Computed values

Task: estimate the r²SCAN with spin–orbit coupling result for CsCd$_{5}$Cl$_{11}$ [#12].
Answer: valence spin splitting 0.00 meV, valence spin splitting coefficient α 0.00 eV Å, conduction spin splitting 0.00 meV and conduction spin splitting coefficient α 0.00 eV Å

Task: estimate the r²SCAN+rVV10 result for Rb₃Sc₃US₈ [R3̄m].
Answer: electron mass (in the ab plane) 5.8 m_e